DFT results

## In3P2As (space group Cm)
DFT (PBE) results
formation energy: -0.25 eV/atom